{"compound": "silica", "system": "film, in (110) orientation,, thickness ≈ 12 Å, Se substituted for the outermost O", "method": "DFT-PBE", "theoretical lowest direct bandgap [eV]": 2.718}